crystal & space group & method & remark & result \\
\hline
B1 Nb1 O4 & No. 216 & SevenNet-0 (machine-learned potential) & - & shear modulus (Hill average) 29.60 GPa; Young's modulus (Hill average) 82.63 GPa; elastic constant C11 159.7 GPa; elastic constant C12 118.2 GPa; elastic constant C44 37.57 GPa; Poisson's ratio (Hill average) 0.396 \\
H1 Li1 O3 Sc2 & No. 71 & MACE-MPA-0 (machine-learned potential) & - & shear modulus (Hill average) 101.6 GPa; Young's modulus (Hill average) 245.9 GPa; Poisson's ratio (Hill average) 0.210; longitudinal speed of sound in a polycrystal 8.368 km/s; transverse speed of sound in a polycrystal 5.069 km/s; elastic Debye temperature 809.5 K \\
Mg-Hf-Zn compound Mg$_{2}$HfZn$_{3}$ & No. 123 & PET-OMAD-S (machine-learned potential) & - & shear modulus (Hill average) 39.49 GPa; Young's modulus (Hill average) 99.68 GPa; elastic constant C11 100.2 GPa; elastic constant C12 60.10 GPa; elastic constant C13 54.56 GPa; elastic constant C33 91.29 GPa \\
W-Rh-Al compound WRh$_{2}$Al & No. 123 & PET-MAD-S 1.6 (machine-learned potential) & - & shear modulus (Hill average) 117.8 GPa; Young's modulus (Hill average) 299.0 GPa; elastic constant C11 416.2 GPa; elastic constant C12 94.46 GPa; elastic constant C13 155.2 GPa; elastic constant C33 301.9 GPa \\
Pb4 Se2 Sn1 Te3 & No. 160 & DFT (PBEsol) & - & shear modulus (Hill average) 28.92 GPa; Young's modulus (Hill average) 72.34 GPa; Poisson's ratio (Hill average) 0.251; longitudinal speed of sound in a polycrystal 3.297 km/s; transverse speed of sound in a polycrystal 1.901 km/s \\
TiNiCo5 & P4/mmm & EAM (force field) & doubtful: it relaxed to a cell whose proportions differ from the given one's by over 8% & shear modulus (Hill average) 46.39 GPa; Young's modulus (Hill average) 125.3 GPa; elastic constant C11 182.4 GPa; elastic constant C12 124.2 GPa; elastic constant C13 126.4 GPa; elastic constant C33 147.5 GPa \\
Sc-Pt-Cu compound ScPt$_{2}$Cu & No. 139 & PET-MAD-S 1.6 (machine-learned potential) & - & shear modulus (Hill average) 62.20 GPa; Young's modulus (Hill average) 163.9 GPa; elastic constant C11 201.6 GPa; elastic constant C12 115.7 GPa; elastic constant C13 128.0 GPa; elastic constant C33 201.8 GPa \\
rubidium potassium zinc antimonide (RbKZn$_{2}$Sb$_{2}$) & No. 164 & PET-OMAD-S (machine-learned potential) & - & shear modulus (Hill average) 19.32 GPa; Young's modulus (Hill average) 46.91 GPa; elastic constant C11 84.49 GPa; elastic constant C12 24.47 GPa; elastic constant C13 7.54 GPa; elastic constant C33 32.01 GPa \\
Al4 As1 P3 & No. 156 & PET-OMat-S (machine-learned potential) & - & shear modulus (Hill average) 44.41 GPa; Young's modulus (Hill average) 111.8 GPa; elastic constant C11 141.9 GPa; elastic constant C12 53.31 GPa; elastic constant C13 35.85 GPa; elastic constant C33 160.7 GPa \\
magnesium rhodium silicide (MgRh$_{2}$Si) & No. 123 & MACE-MPA-0 (machine-learned potential) & - & shear modulus (Hill average) 65.19 GPa; Young's modulus (Hill average) 172.1 GPa; elastic constant C11 291.4 GPa; elastic constant C12 116.7 GPa; elastic constant C13 124.2 GPa; elastic constant C33 170.6 GPa \\
Ge1 Si2 W6 & No. 189 & PET-OMat-S (machine-learned potential) & - & shear modulus (Hill average) 56.89 GPa; Young's modulus (Hill average) 158.5 GPa; elastic constant C11 298.6 GPa; elastic constant C12 218.8 GPa; elastic constant C13 221.7 GPa; elastic constant C33 298.0 GPa \\
As3 Ga5 P1 Sb1 & No. 44 & PET-OMAD-S (machine-learned potential) & - & shear modulus (Hill average) 35.92 GPa; Young's modulus (Hill average) 90.57 GPa; Poisson's ratio (Hill average) 0.261; Vickers hardness (empirical estimate) 5.424 GPa; longitudinal speed of sound in a polycrystal 4.623 km/s; transverse speed of sound in a polycrystal 2.630 km/s \\
barium strontium bismuth oxide (Ba$_{2}$Sr$_{2}$Bi$_{2}$O) & No. 139 & MACE-MPA-0 (machine-learned potential) & - & shear modulus (Hill average) 18.77 GPa; Young's modulus (Hill average) 47.74 GPa; elastic constant C11 65.75 GPa; elastic constant C12 15.25 GPa; elastic constant C13 23.53 GPa; elastic constant C33 57.12 GPa \\
B2 Cs1 Nb1 O6 & No. 166 & DFT (PBEsol) & - & shear modulus (Hill average) 37.12 GPa; Young's modulus (Hill average) 92.34 GPa; Poisson's ratio (Hill average) 0.244; longitudinal speed of sound in a polycrystal 5.208 km/s; transverse speed of sound in a polycrystal 3.031 km/s \\
TeO3 & R-3c & r2SCAN meta-GGA & - & shear modulus (Hill average) 117.5 GPa; Young's modulus (Hill average) 263.0 GPa; elastic constant C11 235.1 GPa; elastic constant C12 -19.59 GPa; elastic constant C13 93.56 GPa; elastic constant C33 302.0 GPa \\
C2 Ga1 Nb4 P1 & No. 187 & DFT (PBEsol) & - & shear modulus (Hill average) 123.7 GPa; Young's modulus (Hill average) 309.4 GPa; elastic constant C11 347.6 GPa; elastic constant C12 99.20 GPa; elastic constant C13 166.2 GPa; elastic constant C33 306.8 GPa \\